Calculated properties

Co6Ga5Al in Cmmm by DFT (r2SCAN) => cell parameter a 4.016 Å, cell length b 12.05 Å, unit-cell parameter c 5.680 Å, ρ_calc 8.807 g cm⁻³, mean nearest-neighbour (NN) spacing 2.454 Å
ScNb4Fe5 in P4/mmm by PBEsol+DMFT => max. long-lived d moment (PM state) 0.972 Bohr magnetons, highest instantaneous on-site magnetic moment of the d electrons 1.912 Bohr magnetons, quasiparticle mass enhancement 2.086
ScPd5Sb in P4/mmm by DFT (LDA) => mean density of states in a window of roughly ±0.2 eV centred on EF 0.230 states/eV per atom
Nb3Au in Pm-3n by HSEsol (remark: doubtful: the k-mesh, or the interpolation on it, may be too coarse) => Hill shear modulus 54.14 GPa, isotropic Young's modulus in the Voigt–Reuss–Hill (VRH) scheme 149.4 GPa, elastic modulus C11 355.2 GPa, elastic modulus C12 132.6 GPa, elastic modulus C44 31.88 GPa
Sc3RuCoGa4 in P-6 by DFT (r2SCAN) => cell parameter a 7.228 Å, unit-cell parameter c 3.249 Å, ρ_calc 6.481 g cm⁻³, mean nearest-neighbour (NN) spacing 2.612 Å, smallest first-neighbour distance of scandium 2.632 Å, distance from Sc to its farthest first-shell neighbor 3.249 Å
PuIn2 in P6/mmm by DFT-PBEsol (remark: not the ground state) => Fermi velocity averaged over the Fermi surface 1.509 10⁵ m/s, spin polarization ratio near the Fermi energy 75.48 %, maximum spin magnetic moment on a single atom 5.265 Bohr magnetons
CoPt12Li3 in P4/mmm by MACE-MPA-0 (machine-learned potential) => frequency of the lowest Γ-point optical mode (negative values denote imaginary frequencies) 47.18 cm-1
hafnium triselenide in P2_1/m, under biaxial strain of -3% in the (001) plane, other dimensions fixed by HSE06+D3(BJ) (remark: doubtful) => computed energy gap 0.4 eV; vs measured: unstrained HfSe3 (ZrSe3 type, P21/m): optical gap 1.02 eV (diffuse reflectance spectroscopy)